Calculated properties

PBEsol, at 300 K with vibrations run on orthorhombic Al2 Be3 Ni1 (Cmcm) finished: volume at 300 K with vibrations by PBEsol = 10.50 Å³ per atom
r²SCAN run on hexagonal Al1 Cu3 Lu2 (P63/mmc) finished: density = 9.49 g/cm³, energy above competing phases = 23 meV/atom, cohesive energy = 4.34 eV/atom, states at Fermi level = 0.48 per eV per atom